formula; symmetry; case; theory; remark; result
a-InGaZnO4 at a low density of 4.75 g/cm³; -; "In atom (bonded to 4 O and 1 H; to 5 O without the defect; 1.99 Å from the defect) at an O vacancy holding one H (charge +1; as H on metal; the missing O was bonded to 2 In and 1 Ga; nearest metals Ga at 1.9 Å, In at 2.1 Å, In at 2.5 Å, Ga at 3.3 Å and In at 3.7 Å)"; HSE06 on r2SCAN geometries; "such values missed their lab check, which had only other elements; a learned potential made the glass"; ¹¹⁵In quadrupole coupling C_Q (eQV_zz/h) 311 MHz
Y-doped ferroelectric orthorhombic ZrO2 (Pca2_1, 12.5% of cation sites) with charge-compensating vacancies on 3.12% of the O sites and the dopants successively filling adjacent cation planes perpendicular to the a axis; -; stress-free, Zr28Y4O62 cell; HSE06 on r2SCAN+rVV10 geometries; "not checked against measurements; the polar phase is strongly distorted"; calculated energy gap (counting any defect levels) 5.34 eV
reaction Al(CH3CH(CH2)CH3)3F* → Al(CH3CH(CH2)CH3)2F* + CH3CH(CH2)CH3* on Al-terminated γ-TiAl(110); -; -; RPBE//rev-vdW-DF2; this method puts whole depositions too far uphill; energy change of the surface reaction, each species adsorbed on its own -0.18 eV
the reaction cyclo[CH(CH3)CH2CH2CH2CH2]* → cyclo[C(CH3)CH2CH2CH2CH2]* + H* on Rh(111); -; -; RPBE//rev-vdW-DF2; the reactant is unbound in this method, so this means little; activation energy (E_a) relative to the adsorbed reactant state 1.19 eV
hydroxylated α-cristobalite SiO2(101) with 4.9 single silanols per nm²; -; "reaction O-SiMe2(NMe2)* + O3 → O-SiMe2(NMeCH2-OOOH)* (oxidant's insertion; following O-H* + SiMe2(NMe2)2 → O-SiMe2(NMe2)* + HNMe2; the grafted Si is bonded to one O of the surface), 1.63 nm² cell"; r2SCAN+rVV10; -; "difference in zero-point energy between the transition state and the separated reactants -0.07 eV; zero-point vibrational energy (ZPVE) correction to the reaction energy of the product relative to the separated reactants 0.12 eV"
amorphous In-Ga-Zn oxide (In:Ga:Zn = 1:3:2); -; "Ga atom (bonded to 4 O; 3.56 Å from the defect) (the lower in coupling of 2 such) at an O vacancy holding one H (charge -1; as H on metal; the missing O was bonded to 3 Ga; nearest metals Ga at 1.6 Å, Ga at 1.8 Å, Ga at 2.1 Å, Ga at 3.4 Å and Ga at 3.6 Å)"; DFT-r2SCAN; "such values missed their lab check; a learned potential made the glass; metals trap two of the electrons, and in HSE06 such forms are almost never as stable as charge +1"; "⁷¹Ga quadrupole coupling C_Q (eQV_zz/h) 14.9 MHz; electric-field-gradient (EFG) asymmetry η 0.83"
cubic platinum; No. 225; O adatom on the (111) surface, unreconstructed, with the B step (close-packed, with a triangular microfacet), on the vicinal (332) surface with terraces 12.8 Å wide, one O per 8.3 Å of step, with O at the step, in an fcc hollow, bonded to 2 Pt of the step's edge and 1 Pt of the terrace; RPBE on rescaled PBEsol geometries; not checked against measurements; relative energy ΔE with respect to the most favorable terrace site -0.25 eV
an isolated pair of neutral Al and Pb atoms; -; lowest electronic state found, the interaction energy over the bare nuclei's repulsion; scalar-relativistic r2SCAN; not checked against measurements; "screening function Φ(R = 0.6 Å) 0.0349; screening function Φ(R = 0.7 Å) 0.0246; screening function Φ(R = 0.8 Å) 0.0176; screening function Φ(R = 0.9 Å) 0.0125"